With r2SCAN, we obtain for NbCoNiAl intermetallic [F4̄3m] (+1% uniaxial strain parallel to [111]) a DOS near E_F (about ±0.2 eV) of 0.682 states/eV per atom, a Fermi-surface average of v_F of 2.935 10⁵ m/s, a spin polarisation near the Fermi level of -51.40 %, a highest spin magnetic moment among all atomic sites of 1.456 μ_B, a strain energy E_s of 1.188 meV per atom and a uniaxial stress σ (positive in tension) of 2.823 GPa.

With HSE06, we obtain for C2Si3 [Imm2] a DOS near E_F (about ±0.2 eV) of 0.244 states/eV per atom.

With MS-PBEl, we obtain for Zr₂AlSi₂ (zirconium aluminum silicide) [Immm] a DOS near E_F (about ±0.2 eV) of 0.424 states/eV per atom.

With PBEsol, we obtain for BrI₅K₂Mn [I4mm] (with the lattice vectors of Rb₂MnI₅Br) a DOS near E_F (about ±0.2 eV) of 0.237 states/eV per atom, a spin polarisation near the Fermi level of 27.82 % and a highest spin magnetic moment among all atomic sites of 3.174 μ_B.

With LDA, we obtain for orthorhombic ruthenium diboride (shear strain of +0.75% between the [001] and [100] directions) a DOS near E_F (about ±0.2 eV) of 0.216 states/eV per atom, a strain energy E_s of 0.153 meV per atom and a shearing stress of 0.759 GPa.

With AM05, we obtain for ZrPt₅Sb (zirconium platinum antimonide) [P4/mmm] a DOS near E_F (about ±0.2 eV) of 0.498 states/eV per atom.

Calculations on Mn₃Mo intermetallic [Immm] (ε_biax = -0.8% in the (001) plane) with WC yield a DOS near E_F (about ±0.2 eV) of 1.298 states/eV per atom, a Fermi-surface average of v_F of 2.489 10⁵ m/s, a spin polarisation near the Fermi level of 49.17 % and a highest spin magnetic moment among all atomic sites of 1.567 μ_B.

With PBEsol, we obtain for MgLa2FeO6 [R-3] a DOS near E_F (about ±0.2 eV) of 0.515 states/eV per atom, a spin polarisation near the Fermi level of -100 %, an isotropic shear modulus μ (Hill approximation) of 62.19 GPa, an E_Hill of 166.2 GPa, a C11 of 246.4 GPa and a C12 of 141.3 GPa.

Calculations on LaCoP [I41md] (+1.6% biaxial strain in the (001) plane) with BEEF-vdW yield a DOS near E_F (about ±0.2 eV) of 1.057 states/eV per atom, a strain energy E_s of 5.091 meV per atom and an avg. in-plane stress (+ = tension) of 2.611 GPa.

Calculations on MgAgAl4 [C2/m] (+1.6% biaxial strain in the (001) plane) with mBEEF yield a DOS near E_F (about ±0.2 eV) of 0.343 states/eV per atom and an avg. in-plane stress (+ = tension) of 0.761 GPa.

Calculations on IrRh7 [Fm-3m] with PBEsol yield a DOS near E_F (about ±0.2 eV) of 1.259 states/eV per atom, an isotropic shear modulus μ (Hill approximation) of 185.9 GPa, an E_Hill of 464.4 GPa, a C11 of 495.0 GPa, a C12 of 215.1 GPa and a C44 of 224.8 GPa.

Calculations on ordered Hf₀.₅Zr₀.₅Mn₂ [F4̄3m] (-0.5% uniaxial strain parallel to [110]) with TM yield a DOS near E_F (about ±0.2 eV) of 0.916 states/eV per atom, a spin polarisation near the Fermi level of 40.48 % and a highest spin magnetic moment among all atomic sites of 0.996 μ_B.

With r2SCAN, we obtain for LaAuSn intermetallic [P6₃mc] (remark: doubtful: the average over energy may be far from the value at the Fermi level itself, and can even change the other way) a DOS near E_F (about ±0.2 eV) of 0.247 states/eV per atom.

Calculations on AsNbSi [P4/nmm] (ε_biax = -3% in the (110) plane) with r2SCAN+rVV10 yield a DOS near E_F (about ±0.2 eV) of 0.173 states/eV per atom, a strain energy E_s of 41.08 meV per atom and an avg. in-plane stress (+ = tension) of -14.28 GPa.

Calculations on Mo3Ru5 [P-6m2] with HSE06 yield a DOS near E_F (about ±0.2 eV) of 0.708 states/eV per atom.

Calculations on Hf2PTe2 [R-3m] (on the lattice of Hf2PSe2) with r2SCAN+D3(BJ) yield a DOS near E_F (about ±0.2 eV) of 0.319 states/eV per atom.

With HSE06, we obtain for HgSnSe (mercury tin selenide) [Cmme] (ε_biax = +2% in the (001) plane) a DOS near E_F (about ±0.2 eV) of 0.084 states/eV per atom.

Calculations on LuCoIn₅ intermetallic [P4/mmm] with r2SCAN yield a DOS near E_F (about ±0.2 eV) of 0.331 states/eV per atom.

With r2SCAN, we obtain for Y₂AuIn intermetallic [P4/mmm] a DOS near E_F (about ±0.2 eV) of 0.526 states/eV per atom, a direction-averaged Drude plasma frequency of 4.376 eV, an in-plane Drude plasma frequency of 4.210 eV, an ω_p ∥ c of 4.690 eV, a directionally averaged resistivity–mean free path product of 15.44 10⁻¹⁶ Ω m² and an in-plane ρλ product of 16.80 10⁻¹⁶ Ω m².

Calculations on Ni₃CuAl₄ intermetallic [P4/mmm] with r2SCAN yield a DOS near E_F (about ±0.2 eV) of 0.305 states/eV per atom.

With HSE06, we obtain for Cu3Au-type CdPt₃ (ε_biax = +1.6% in the (001) plane) a DOS near E_F (about ±0.2 eV) of 0.725 states/eV per atom, a Fermi-surface average of v_F of 5.329 10⁵ m/s, a strain energy E_s of 4.121 meV per atom and an avg. in-plane stress (+ = tension) of 2.118 GPa.

With PBEsol, we obtain for ScTiCu4GeAl [P4/mmm] a DOS near E_F (about ±0.2 eV) of 0.353 states/eV per atom, an isotropic shear modulus μ (Hill approximation) of 47.69 GPa, an E_Hill of 127.8 GPa, a C11 of 221.8 GPa, a C12 of 58.91 GPa and a C13 of 119.7 GPa.

Calculations on Al₂AsBi₃In₂ [R3m] (with the lattice vectors of In₂Al₂AsSb₃) with PBEsol yield a DOS near E_F (about ±0.2 eV) of 0.052 states/eV per atom.

With HSE06, we obtain for NbNi [P4/nmm] a DOS near E_F (about ±0.2 eV) of 0.476 states/eV per atom, a Fermi-surface average of v_F of 4.893 10⁵ m/s, an isotropic shear modulus μ (Hill approximation) of 75.59 GPa, an E_Hill of 202.5 GPa, a C11 of 274.9 GPa and a C12 of 188.4 GPa. In experiments on NbNi (amorphous), the Young's modulus is 132 GPa (298 K).